Simulation summary

| compound | symmetry | system | method | result |
|---|---|---|---|---|
| Sc$_{2}$Ni$_{2}$BiSb | Pm, no. 6 | - | r²SCAN | hole effective mass along [010] 0.40 m₀; m*$_{h}$,∥c 0.41 m₀; m$_{h}$* normal to the bc plane 0.43 m₀ |
| ScIrAs | P-62m, no. 189 | - | r²SCAN | C$_{11}$ 307 GPa; C$_{12}$ 121 GPa; C$_{13}$ 114 GPa; C$_{33}$ 275 GPa; C$_{44}$ 59.4 GPa |
| DyZnIn | P6$_{3}$/mmc, no. 194 | - | r²SCAN | volume per atom 22.4 Å³/atom |
| YBO$_{3}$ | Pnma, no. 62 | - | r²SCAN | theoretical E$_{g}$ (direct) 5.52 eV |
| SrPdSb | I4$_{1}$md, no. 109 | - | r2SCAN+rVV10 | lightness in the CIE L*a*b* color space 71; CIELAB a* 5; CIELAB b* 2; chroma C* 5 |
| C$_{8}$H$_{8}$O$_{2}$S$_{2}$ | P-1, no. 2 | - | r2SCAN+rVV10 | electron occupation of the 3p subshell per sulfur atom 3.7; centroid of the occupied S 3p PDOS (E$_{VBM}$ = 0) -2.95 eV |
| FeRh$_{2}$ | P-3m1, no. 164 | - | r²SCAN | enthalpy of formation -0.05 eV atom⁻¹ |
| Sr$_{2}$CaAgN | P4/mmm, no. 123 | - | r2SCAN+rVV10 | Im ε$_{inter}$ at ħω = 3 eV 9.0; Im ε$_{inter}$ at ħω = 5 eV 3.0 |
| Cr$_{2}$Ni$_{3}$Pt$_{4}$ | C2/m, no. 12 | - | r²SCAN | N(E$_{F}$) 0.91 per eV per atom |
| ZrAu$_{6}$Zn$_{5}$ | Cmmm, no. 65 | - | r²SCAN | real part ε$_{1}$ of the complex permittivity for 633 nm light -11; imaginary relative permittivity (2nk) at 633 nm 24 |
| ordered Ba$_{0.875}$Ca$_{0.125}$ | Fm-3m, no. 225 | - | r²SCAN | electric field gradient (EFG) V$_{zz}$ at calcium nuclei 0.13 ×10²¹ V/m²; Ca quadrupolar asymmetry parameter η$_{Q}$ 0.00; absolute value of eQV_zz/h at the calcium nucleus 0.124 MHz; highest Ca NQR frequency 0.026 MHz |
| Pd$_{4}$Cu$_{7}$Au | P-3m1, no. 164 | - | r²SCAN | product of resistivity and electron mean free path along the least favourable axis 10.0 ×10⁻¹⁶ Ω m² |
| NiSc$_{2}$GeO$_{6}$ | R3, no. 146 | - | r2SCAN+U shifted to the HSE06 gap | long-wavelength refractive index 2.00; electronic dielectric constant 3.99; 589 nm refractive index 2.03; long-wavelength birefringence 0.041; Δn(589 nm) 0.042; Abbe number V$_{d}$ 40 |
| YFeSbO$_{6}$ | P312, no. 149 | Sb-121 Mossbauer data | r²SCAN | isomer shift at Sb nuclei (InSb standard) 8.01 mm/s; eQV_zz(Sb) -3.36 mm/s; electric field gradient (EFG) V$_{zz}$ at antimony nuclei 7.65 ×10²¹ V/m²; Sb quadrupolar asymmetry parameter η$_{Q}$ 0.07 |
| Lu3SnC | Pm-3m | - | r²SCAN | average Bader volume of Lu 16.0 Å³; average Bader volume of Sn 40.6 Å³; average Bader volume of C 17.1 Å³ |
| VCr$_{2}$Rh$_{9}$ | P4/mmm, no. 123 | - | r²SCAN | shortest Rh–Rh distance 2.65 Å; V–Rh nearest-neighbor distance 2.65 Å; Cr–Rh nearest-neighbor distance 2.66 Å |
| SnNbSe2 | P-6m2 | - | r²SCAN | Nb–Se nearest-neighbor distance 2.59 Å; Sn–Se nearest-neighbor distance 2.94 Å |
| Sc6InAl | P4/mmm | - | r²SCAN | enthalpy of formation -0.31 eV atom⁻¹ |
| Cs$_{2}$RbRuO$_{4}$ | C2, no. 5 | - | r²SCAN | average spin moment per Ru atom including induced moments 1 μ_B |
| Pd7Bi2 | P42/mnm | - | r²SCAN | σ$_{abs}$/V for a small spherical nanoparticle in water at λ = 400–700 nm 17 μm²/μm³; σ$_{abs}$/V for a small spherical nanoparticle in water at λ = 700–1350 nm 4.5 μm²/μm³ |
| La$_{3}$Mg$_{7}$Rh$_{4}$ | C2/m, no. 12 | - | r²SCAN | Im ε$_{inter}$ at ħω = 0.5 eV 87; Im ε$_{inter}$ at ħω = 0.75 eV 59; Im ε$_{inter}$ at ħω = 1 eV 39; Im ε$_{inter}$ at ħω = 1.25 eV 30; Im ε$_{inter}$ at ħω = 1.5 eV 24; Im ε$_{inter}$ at ħω = 2 eV 18 |
| TlAl(BO$_{3}$)$_{2}$ | R-3, no. 148 | - | r²SCAN | density of states effective mass for electrons 0.86 m₀; N$_{c}$ at 300 K 2e+19 cm^-3; energy offset of the second conduction band from the first 4.41 eV; effective hole mass 2.9 m₀; hole DOS mass m$_{dh}$ 8.9 m₀; effective valence band density of states (300 K) 6.7e+20 cm^-3 |
| TlFeNpO$_{6}$ | P-31c, no. 163 | - | r2SCAN+U | electron occupation of the 6d subshell per neptunium atom 1.6; centroid of the occupied Np 6d PDOS (E$_{VBM}$ = 0) -3.61 eV; electron occupation of the 5f subshell per neptunium atom 3.6; centroid of the occupied Np 5f PDOS (E$_{VBM}$ = 0) -1.53 eV; electron occupation of the 2p subshell per oxygen atom 4.7; centroid of the occupied O 2p PDOS (E$_{VBM}$ = 0) -2.40 eV |
| Sr$_{2}$YPt$_{4}$Sn$_{3}$ | P-4m2, no. 115 | - | r²SCAN | Sr 4d partial density of states at the Fermi level per eV per Sr atom 0.37; Y 4d partial density of states at the Fermi level per eV per Y atom 0.53; Pt 5d partial density of states at the Fermi level per eV per Pt atom 0.22; Sn 5s partial density of states at the Fermi level per eV per Sn atom 0.041; Sn 5p partial density of states at the Fermi level per eV per Sn atom 0.44 |
| usovite-type Ba$_{2}$CaCuCr$_{2}$F$_{14}$ | - | - | r2SCAN+U | μ_0M_s 0.22 T |
| SrCaRhP | Amm2, no. 38 | - | r²SCAN | absolute value of eQV_zz/h at the calcium nucleus 1.63 MHz; highest Ca NQR frequency 0.342 MHz; electric field gradient (EFG) V$_{zz}$ at rhodium nuclei -21.4 ×10²¹ V/m²; Rh quadrupolar asymmetry parameter η$_{Q}$ 0.05; electric field gradient (EFG) V$_{zz}$ at phosphorus nuclei 1.80 ×10²¹ V/m²; P quadrupolar asymmetry parameter η$_{Q}$ 0.29 |
| Ta2NiP | Amm2 | - | r²SCAN | ω$_{p}$ 3.66 eV; rms band velocity at the Fermi level 4.29 ×10⁵ m/s; electrical resistivity times electron MFP 16.6 ×10⁻¹⁶ Ω m²; smallest intraband plasma frequency 3.17 eV; highest plasma frequency ω$_{p}$ in any direction 4.20 eV; ρ$_{0λ}$ along the best axis 12.9 ×10⁻¹⁶ Ω m² |
| TaVP | P-62m, no. 189 | - | r²SCAN | electric field gradient (EFG) V$_{zz}$ at tantalum nuclei 14.2 ×10²¹ V/m²; Ta quadrupolar asymmetry parameter η$_{Q}$ 0.49; absolute value of eQV_zz/h at the tantalum nucleus 1085 MHz; highest Ta NQR frequency 227 MHz; electric field gradient (EFG) V$_{zz}$ at vanadium nuclei 1.20 ×10²¹ V/m²; V quadrupolar asymmetry parameter η$_{Q}$ 0.49 |
| NpHf$_{2}$Se$_{6}$ | C2/m, no. 12 | - | r2SCAN+rVV10 | enthalpy of formation -1.51 eV atom⁻¹ |
| Na$_{4}$LiBiO$_{5}$ | C2/m, no. 12 | - | r²SCAN | average Bader volume of Na 8.5 Å³; average Bader volume of Li 3.8 Å³; average Bader volume of Bi 13.2 Å³; average Bader volume of O 17.9 Å³ |
| AgCuIrF$_{6}$ | P4$_{2}$nm, no. 102 | - | r²SCAN | Ag atomic magnetic moment μ(Ag) 0.07 μ_B; Cu atomic magnetic moment μ(Cu) 0.56 μ_B; Ir atomic magnetic moment μ(Ir) 0.13 μ_B |
| Sr$_{3}$BN$_{3}$ | P4/mmm, no. 123 | - | r²SCAN | average Sr Bader charge 1.44 e; average B Bader charge 2.06 e; average N Bader charge -2.13 e |